| compound | system | theory | remark | net s spin on the atom (in its PAW sphere) [electrons] | net p spin on the atom (in its PAW sphere) [electrons] | net d spin on the atom (in its PAW sphere) [electrons] |
|---|---|---|---|---|---|---|
| amorphous InGaZnO4 of low density (5.53 g/cm³) | In atom (neighbours O at 2.06, 2.08, 2.12, 2.21, 2.34 and 2.44 Å; nearest metal Ga at 3.06 Å; 2.89 Å from the defect) at interstitial H (charge 0; as H on metal; nearest metals Zn at 1.8 Å, In at 2.4 Å, Zn at 2.5 Å, In at 2.9 Å and Ga at 3.2 Å) | LAK on r2SCAN geometries | a learned potential made the glass; this form is never the stable one in HSE06 | -0.001 | -0.001 | 0.000 |